Calculated properties

Within mBEEF, monoclinic Cu2HgSe2SnTe2 (space group C2, No. 5) is found to have a theoretical band gap of 0.00 eV.